Calculations on the reaction H2* → 2 H* on Mo(110) with harmonic transition-state theory on optB88-vdW//rev-vdW-DF2 (remark: the same calculation in rev-vdW-DF2 missed its lab check on barriers; it probably has a faster way to split) yield a log10(k_f/s⁻¹) at 200 °C of 12.7, a log10(k_f/s⁻¹) at 300 °C of 12.8, a log10(k_f/s⁻¹) at 400 °C of 12.8, a log10 of the site-normalized backward rate constant in s⁻¹ at unit coverages, 300 °C of 4.7 and a log10 of the reaction probability per gas-surface collision at 300 °C of 0.0.